Within DFT-r2SCAN, B2V [R-3m] is found to have a density of states N(E) averaged over approximately E_F ± 0.2 eV of 0.190 states/eV per atom, an in-plane Drude plasma frequency of 1.868 eV, a bulk resistivity × MFP, directional mean of 45.88 10⁻¹⁶ Ω m² and a product of resistivity and electron mean free path in the ab plane of 45.64 10⁻¹⁶ Ω m².
InNTi2 MAX phase was studied in DFT-r2SCAN, where its density of states N(E) averaged over approximately E_F ± 0.2 eV equals 0.540 states/eV per atom.
Within DFT-r2SCAN, A15 SiV3 (at 6 GPa) is found to have a density of states N(E) averaged over approximately E_F ± 0.2 eV of 1.400 states/eV per atom.
CsCl-type RuZr was studied in RPBE, where its density of states N(E) averaged over approximately E_F ± 0.2 eV equals 0.318 states/eV per atom, its mean carrier speed at the Fermi energy equals 6.395 10⁵ m/s, its direction-averaged Drude plasma frequency equals 4.532 eV and its bulk resistivity × MFP, directional mean equals 18.12 10⁻¹⁶ Ω m².
B2 MoW was studied in optB88-vdW, where its density of states N(E) averaged over approximately E_F ± 0.2 eV equals 0.525 states/eV per atom, its mean carrier speed at the Fermi energy equals 6.330 10⁵ m/s, its direction-averaged Drude plasma frequency equals 7.504 eV and its bulk resistivity × MFP, directional mean equals 6.965 10⁻¹⁶ Ω m².
HfN2Ta [P-6m2] was studied in DFT-r2SCAN, where its density of states N(E) averaged over approximately E_F ± 0.2 eV equals 0.318 states/eV per atom, its mean carrier speed at the Fermi energy equals 4.999 10⁵ m/s, its direction-averaged Drude plasma frequency equals 4.471 eV, its in-plane Drude plasma frequency equals 3.651 eV, its Drude plasma energy ħω_p along the c axis equals 5.772 eV and its bulk resistivity × MFP, directional mean equals 13.46 10⁻¹⁶ Ω m².
RhTa3 [Pm-3m] was studied in WC, where its density of states N(E) averaged over approximately E_F ± 0.2 eV equals 1.148 states/eV per atom and its mean carrier speed at the Fermi energy equals 3.736 10⁵ m/s.
CNNbZr [P3m1] (on the lattice of VNbCN) was studied in DFT-PBE, where its density of states N(E) averaged over approximately E_F ± 0.2 eV equals 0.206 states/eV per atom and its mean carrier speed at the Fermi energy equals 5.406 10⁵ m/s.
Ge4NbTa2Ti [I-4m2] was studied in DFT-PBEsol, where its density of states N(E) averaged over approximately E_F ± 0.2 eV equals 0.661 states/eV per atom, its Hill shear modulus equals 60.05 GPa, its VRH Young's modulus equals 159.2 GPa, its single-crystal elastic constant C11 equals 370.0 GPa, its single-crystal elastic constant C12 equals 44.34 GPa and its single-crystal elastic constant C13 equals 43.30 GPa.
inverse perovskite InNSc3 was studied in DFT-r2SCAN, where its density of states N(E) averaged over approximately E_F ± 0.2 eV equals 0.473 states/eV per atom, its direction-averaged Drude plasma frequency equals 2.953 eV and its bulk resistivity × MFP, directional mean equals 20.03 10⁻¹⁶ Ω m².
As measured, V (Im-3m) has a plasma energy of 5.29 eV (from infrared Drude fit, optical). Within DFT (LDA), bcc V is found to have a density of states N(E) averaged over approximately E_F ± 0.2 eV of 1.678 states/eV per atom, a mean carrier speed at the Fermi energy of 4.216 10⁵ m/s, a direction-averaged Drude plasma frequency of 8.770 eV and a bulk resistivity × MFP, directional mean of 3.229 10⁻¹⁶ Ω m².
Within LDA (VWN), ZrPd2Si2 [I4/mmm] is found to have a density of states N(E) averaged over approximately E_F ± 0.2 eV of 0.537 states/eV per atom.